Relaxed structures from a DFT study of the etch step *In + *OH + HF(g) → *In-F + H2O(g) (HF turning OH into H2O, with its F going to In; once the site has reacted with 1 HF) on bare amorphous InGaZnO4

They can include metastable forms and reference structures, such as a clean host or a free molecule. Learned potentials proposed many of the starting structures, and made any amorphous part.

A slab (F2Ga12H6In12O50Zn12), relaxed in r2SCAN+rVV10 with the first 49 atoms held:
94
Lattice="10.829 0 0 0.3179 10.7511 0 0 0 27.5" pbc="T T F"
H 6.159 1.301 6.038
H 9.985 6.903 6
O 6.706 1.677 6.732
H 1.831 8.44 6.737
O 10.09 6.826 6.95
O 8.868 9.608 7.05
H 6.772 5.285 7.134
O 2.513 8.651 7.381
H 3.297 10.146 7.561
Zn 3.717 7.121 7.902
Zn 6.086 3.032 8.03
O 6.423 4.947 7.963
O 2.601 5.678 8.016
In 7.698 0.346 8.124
Zn 0.766 6.134 8.088
Ga 9.493 8.29 8.071
O 3.888 10.652 8.162
O 5.386 7.717 8.442
O 4.489 2.702 9.114
O 0.259 7.92 9.051
O 1.716 3.176 9.243
Zn 1.709 9.127 9.236
Ga 4.83 9.322 9.173
O 7.258 2.042 9.269
In 2.622 1.39 9.402
H 9.552 5.044 9.396
O 10.501 5.272 9.447
O 6.345 10.305 9.376
O 8.415 7.617 9.45
In 3.377 4.463 9.578
In 6.727 6.307 9.645
O 9.246 10.389 9.787
O 0.994 0.127 9.881
O 3.435 8.629 10.243
In 5.629 1.426 10.6
O 8.09 4.944 10.619
O 4.987 5.459 10.582
Ga 10.218 0.599 10.681
O 9.913 2.411 10.734
Zn 8.079 2.971 10.749
In 10.23 7.105 10.838
In 7.68 9.351 10.783
In 0.573 3.853 10.89
O 3.678 0.929 11.12
O 2.184 5.177 11.183
Zn 4.381 7.154 11.381
O 6.287 7.765 11.385
O 6.467 2.804 11.964
Zn 2.419 8.977 11.968
O 6.573 0.069 12.003
O 0.623 8.395 11.996
O 1.516 2.423 12.212
O 10.423 5.527 12.206
O 8.841 8.302 12.177
Zn 5.716 4.558 12.267
Ga 8.689 5.003 12.414
O 9.973 0.27 12.53
Ga 2.896 1.228 12.85
O 3.262 7.285 12.935
Ga 7.152 7.516 13.114
Ga 10.238 9.231 13.097
In 2.449 5.355 13.213
O 7.159 5.664 13.168
O 9.001 3.397 13.274
O 3.018 10.165 13.311
In 10.689 2.081 13.47
O 4.325 4.566 13.613
In 6.394 1.159 13.676
O 4.371 1.688 13.93
O 5.89 8.409 14.267
Zn 3.977 8.542 14.295
O 8.454 7.771 14.534
O 1.562 1.463 14.557
O 1.238 4.44 14.677
Ga 4.727 3.296 14.876
O 10.747 9.571 14.881
O 6.577 2.861 14.982
Ga 8.32 3.341 15.019
Zn 2.028 10.435 15.186
O 7.609 10.631 15.188
Zn 9.159 0.173 15.416
O 9.577 2.006 15.374
Ga 7.181 8.875 15.523
O 2.637 8.702 15.688
O 8.963 4.898 15.814
Zn 0.943 8.055 15.799
Ga 10.84 4.999 15.866
Ga 8.725 6.787 16.084
In 2.032 2.621 16.192
O 3.825 3.427 16.409
O 10.612 6.749 16.375
O 7.598 7.871 16.997
F 1.673 0.788 17.065
F 0.572 3.829 17.196
